Calculated properties

formula	case	functional	remark	result
Mo(110)/m-HfO₂(010)/Mo(110) (+5.6 O/nm²)	Hf atom (bonded to 7 O at 1.97 to 2.34 Å; bonded to the added O; 2.8 Å into the monoclinic HfO2(010) from the electrode's outer plane) at interstitial O (3.8 Å into the monoclinic HfO2(010) from the electrode's outer plane) in a stack	r2SCAN ΔSCF	atoms' shifts narrowly missed their lab check; one small model of the interface; includes a wider rearrangement of the stack; atoms move off their sites; a final state screened by an electron from the metal, up to 1 eV under the poorly screened one; the oxide's binding energies are probably too high	Fermi-referenced Hf 4f binding energy of the solid minus the vacuum-referenced value for HfF₄ gas -8.72 eV
grain boundary diffusion of Ni along the Σ5 (210)[001] symmetric tilt grain boundary in fcc Rh	-	r²SCAN	this method missed its lab check	ΔE_seg (reference: most stable solute site in bulk Rh, negative = segregation favored) -0.18 eV
reaction Ru(EtCp)2* → Ru(EtCp)* + (EtCp)* on Ru(10-15) precovered with 5.9 O per nm²	1.69 nm² cell	r2SCAN+rVV10//rev-vdW-DF2	the same calculation in rev-vdW-DF2 missed its lab check on clean surfaces' barriers; the layer rearranges into a higher form than its reference, and a lower one may exist; the search may have missed a lower arrangement of the layer	E_TS relative to the gas-phase reactant -1.80 eV; coverage-induced shift of the transition-state energy from its clean-surface value, both relative to the gas phase 1.77 eV
single layer of NbOI₂-type NbOBr₂	at +2% strain along the metal-oxygen chain axis with the other axis held, in a form with the cell's two metals shifted opposite ways, on the polar form's lattice	GGA-PBEsol	not checked against measurements	energy change on going from the polar form to this one 14.10 meV per 8-atom cell
gaseous Fe(CO)3(NCMe)	name: (acetonitrile)tricarbonyliron	PBE0-D3(BJ)//ωB97X-D3(BJ)	not checked against measurements; the ion may have a lower form	adiabatic electron affinity (AEA) for forming the rearranged anion 1.67 eV
the gas-phase dissociative ionization e⁻ + PMe2(NEt2) → PMe2⁺ + NEt2 + 2 e⁻	-	CCSD(T)//ωB97X-D3(BJ)	not checked against measurements	minimum energy thermochemically required for the reaction at 0 K 10.92 eV
a free-standing (111) film of 5 cation layers cut from cubic (Fm-3m) ZrO2	with 2 × (O replaced by NH) on each face per 45 Å² cell	r2SCAN on r2SCAN+rVV10 geometries	not checked against measurements; the film left that phase as it relaxed, and what it became depends on the search; sensitive to the arrangement of H	vacuum-level difference ΔE_vac between the two sides (absolute value) 0.00 eV
thermal ALD of CoAl on Al/Co-terminated CoAl(110) from Co(iPr-amd)2, then Al(CH3)3, then H2	doses: 10 Pa for 2 s then 100 Pa for 10 s then 100 Pa for 10 s, with 5 s purges, iPr-amd: N,N'-diisopropylacetamidinate	a mean-field microkinetic model on rev-vdW-DF2 (worse than guessing on published processes)	this model missed its lab check; the precursor already loosens a ligand as it lands; the model has no sink for the precursor's carbon, so any that stays limits growth; by-products leave only because the model's crowding weakens their binding; self-limited growth, off the film's composition, with solid AlN favoured	net growth per cycle (GPC) of Co at 200 °C 0.24 atoms/nm²
AlAs (F-43m) with Cd replacing 1.56% of the Al atoms (3.4×10²⁰ cm⁻³)	periodic array of neutral dopants, at the undoped r2SCAN lattice	r²SCAN	not checked against measurements	mean lattice strain Δa/a on cell relaxation 0.106 %; doping-induced linear strain coefficient β (ε = βN) 3.11 Å3; computed E_g(strained) − E_g(unstrained) for the dopant-induced lattice strain alone 0.005 eV
hydroxylated (101) face of α-cristobalite SiO₂ with 4.9 OH nm⁻² present as single silanols	band of the O-H stretch of hydrogen-bonded OH bonded to Ge (one mode per cell) at the reacting site after the step Ge-O-H* + HfCl4 → Ge-O-HfCl3* + HCl (earlier: GeCl4 binds at O-H and loses Cl as HCl, then H2O replaces the grafted group's Cl with OH, releasing HCl (three times)), 1.6 nm² cell	GGA-PBEsol	not checked against measurements; the product may have lower forms	I_IR per cell (E ⊥ surface) 10 km/mol
w-ZnS:Cd with Cd at 8.33% of cation sites	stress-free, one quasi-random Zn44Cd4S48 cell, lowest unconstrained path found for polarization reversal in 48 formula units	GGA-PBEsol	not checked against measurements	barrier height for polarization switching 76.9 meV per formula unit
gas-phase dissociative ionization e⁻ + GaMe3(NHMe2) → GaMe3⁺ + HNMe2 + 2 e⁻	-	CCSD(T)//ωB97X-D3(BJ)	not checked against measurements	minimum energy thermochemically required for the reaction at 0 K 9.61 eV